Crystal	Symmetry	System	Functional	Remark	Result	observed
triclinic Ga5SbP3As	P1, triclinic	-	optB88-vdW	-	directionally averaged hole effective mass (harmonic mean) 0.097 m₀	-
tetragonal Si4C2SnGe	I-4, tetragonal	-	LDA	-	atomic volume 15 Å³ per atom	-
tetragonal magnesium cadmium zinc oxide (Mg2CdZnO4)	P4mm, tetragonal	-	PBE	-	calculated minimum direct energy gap 1.733 eV	-
vacancy-ordered double perovskite Rb2SnCl6	-	neutral antisite Cl on the Sn sublattice (ClSn), 36-atom cell, from the pure elements	PBEsol	-	E_form 7.2 eV	-
α-quartz SiO2	-	N replacing O (NO), 1 in 18	PBE+D3(BJ)	doubtful: it includes the strain energy of another functional's geometry	substitution energy 4.9 eV	-
monoclinic cobalt phosphide (CoP2)	P21/c, monoclinic	(010) surface, 11.1 Å film	r²SCAN0	doubtful: the step to a band edge, which was taken from another method's bands, may not hold here	ionization potential 6.0 eV	-
orthorhombic Zr2NbCN2	Imm2, orthorhombic	Cl replacing N (ClN) (site 2 of 2), 1 in 10	r²SCAN	-	density of states N(E) averaged over approximately EF ± 0.4 eV 0.344 states/eV per atom	-
orthorhombic SnPb2SiCGe3(010) surface	Amm2, orthorhombic	12.4 Å film	PBEsol	-	mean distance to the closest neighbouring atom 2.361 Å; film thickness t from the outermost nuclear positions 13.05 Å; smallest interatomic separation 2.269 Å	-
tetragonal HfZrCN	P4/mmm, tetragonal	neutral N self-interstitial (N_i), 32-atom cell	r²SCAN+SOC	-	density of states N(E) averaged over approximately EF ± 0.4 eV 0.215 states/eV per atom	-
trigonal barium nitride (Ba3N)	P-31m, trigonal	-	PBE	-	density of states N(E) averaged over approximately EF ± 0.4 eV 0.861 states/eV per atom	-
tetragonal CaFe2PAs	I4mm, tetragonal	-	r²SCAN	-	density of states N(E) averaged over approximately EF ± 0.2 eV 0.435 states/eV per atom	-
CuPt-ordered Ga2PAs	R3m	-	PBE0@PBE	-	calculated widest gap in the density of states around EF 2.134 eV; calculated HOMO-LUMO gap 2.134 eV	GaP0.5As0.5 (alloy, F-43m): band gap = 2.05 eV
monoclinic TeSe5(100) surface	C2, monoclinic	10.5 Å film	PBEsol	-	surface energy γ 0.4 J/m²	-
α-NaFeO2-type SrHfN2(11-20) surface	R-3m, rhombohedral	8.2 Å film	PW91	doubtful: it includes the strain energy of another functional's geometry	surface energy γ 1.7 J/m²	-
tetragonal niobium tungsten oxide (NbWO4)	I-4m2, tetragonal	-	PET-OMAD-S (machine-learned potential)	-	atomic volume 11 Å³ per atom	-
tetragonal ZnCdGe2As4	I-4, tetragonal	-	PBEsol	-	highest Gamma-point phonon wavenumber of the calculated cell 266.8 1/cm; mixing enthalpy with respect to I-42d CdGeAs2 and I-42d ZnGeAs2 7.735 meV atom⁻¹	-
Sn2S3Se	Pm	sheet, 2 layers	HSE06	-	ionization potential 6.9 eV	-
α-AgF2	-	-	LDA	-	density of states N(E) averaged over approximately EF ± 0.4 eV 0.560 states/eV per atom	-
orthorhombic cesium rubidium potassium bromide (Cs2Rb3KBr6)	Cmmm, orthorhombic	-	SevenNet-l3i5 (machine-learned potential)	-	modulus of rigidity (Hill average) 6.01 GPa; Young's modulus (Voigt–Reuss–Hill average) 15.80 GPa; highest Gamma-point phonon wavenumber of the calculated cell 92.37 1/cm; mixing enthalpy with respect to P4/mmm CsRbBr2 and P4/mmm RbKBr2 5.314 meV atom⁻¹; Poisson's ratio (Hill) 0.313; longitudinal acoustic velocity (polycrystalline average) 2.430 km/s	-
In	-	(001) film, about 11 Å thick, with Al for the outermost In	LDA	doubtful	E_vac − EF 4.5 eV	-
SrCaTi2O6	I-42m	(100) surface, 8.2 Å film	PBEsol	doubtful: it includes the strain energy of another functional's geometry	surface energy γ 1.2 J/m²	-
orthorhombic KO3Cl(100) surface	Pnma, orthorhombic	6.9 Å film	r²SCAN	-	EA 0.7 eV	-
double perovskite Ba2CaOsO6	-	N replacing O (NO), 8.33% N	PBE	-	length of lattice vector a 8.458 Å; average distance from the impurity site to its closest neighbour 1.749 Å; lattice volume change on a per-atom basis 0.599 %	-
monoclinic ScBSO2	Cc, monoclinic	-	MACE-MPA-0 (machine-learned potential)	-	bulk modulus K 116 GPa	-